Computed values

BiRhTe (Pca21), (010) surface / r2SCAN+rVV10 / WF 4.99 eV
CaRu2Ge2 (I4/mmm, no. 139) / r2SCAN meta-GGA / shear modulus G 56 GPa / modulus of elasticity in tension 144 GPa
Mg2HgTe3 (Imm2, no. 44), temperature: 300, mass of: Hg, mass: 24.3 / Boltzmann equation in r2SCAN+rVV10, with Hg's mass set to 24.3 / directionally averaged κ_L at 300 K from the r2SCAN phonon BTE with one element's mass altered 3.83 W/m·K / largest principal value of the r2SCAN BTE lattice thermal conductivity tensor at 300 K with the mass of one element artificially altered 4.43 W/m·K / r2SCAN BTE phonon thermal conductivity κ_ph in the direction of poorest heat conduction at 300 K, with one element assigned a different mass 3.38 W/m·K / ratio of maximum to minimum directional lattice thermal conductivity at 300 K from the Boltzmann transport equation with r2SCAN and an altered atomic mass for one element 1.31 / mean phonon thermal conductivity of the isotopically pure crystal at 300 K from the Boltzmann transport equation in r2SCAN, with the mass of one element altered 3.89 W/m·K / mean relative phonon linewidth at 300 K (BTE, r2SCAN, one element's mass changed) 3.12 %
TiTa (P21/m, no. 11) / r2SCAN meta-GGA / shear modulus G 49 GPa / modulus of elasticity in tension 131 GPa
Mg2Ga2Te2S3 (P-3m1, no. 164) / derived from AMSET without the carriers' screening of phonons (r2SCAN's bands fitted to HSE06's, with spin-orbit coupling), and from the phonons' Boltzmann equation (r2SCAN+rVV10) / ZT_max (p-type, T = 600 K, κ_ph scaled from 300 K) 0.164
Ba4HfTi3O12 (I4mm, no. 107) / HSE06 hybrid DFT / net magnetic moment μ 0.00 Bohr magnetons per atom
Magnéli phase V5O9 (10-1) surface / r2SCAN meta-GGA / WF 4.90 eV
Hf2PdSb3 (001) surface (P-4m2, no. 115) / r2SCAN meta-GGA / surface energy per unit area 0.74 J/m^2
chalcopyrite CuAlSe2 / HSE06 hybrid DFT / computed minimum direct band gap 2.28 eV / computed band gap including spin-orbit coupling 2.24 eV [experiment: band gap 2.67 eV (chalcopyrite), band gap 2.67 eV (chalcopyrite, 298 K)]
Hf2TiO6 (Pbcn, no. 60) / r2SCANh / computed VBM–CBM gap 4.80 eV
Na2ZnIn3 (R-3m, no. 166) / r2SCAN meta-GGA / bulk modulus 35 GPa
Mg2InSn3 (061) surface (Cmmm, no. 65) / r2SCAN meta-GGA (remark: perhaps lowered by a distortion) / surface energy per unit area 0.38 J/m^2